{"compound": "La5RuSe4", "space_group": "I4/m, No. 87", "method": "HSE06 hybrid DFT", "calculated VBM–CBM gap [eV]": 0.00}
{"compound": "MnCoPd2Pt8", "space_group": "I4mm, No. 107", "method": "PBEsol+DMFT", "calculated VBM–CBM gap [eV]": 0.00}